Simulation summary

With HSE06 hybrid DFT, we obtain for KIBr6 (space group P-1, triclinic) (remark: doubtful: it includes the strain energy of another functional's geometry) an E_f of -0.57 eV/atom. With r2SCAN meta-GGA, we obtain for Sr4Ni3As (space group Pmm2, orthorhombic) an E_f of -0.31 eV/atom.